Simulation summary

Within PW91, MnLi₂Sn in Fm-3m is found to have a net spin moment of 1.08 μB per atom.
Ba₂InPO₆ in P4/mmm was studied in PET-OMAD-S (machine-learned potential), where its elastic modulus C44 equals 70.01 GPa.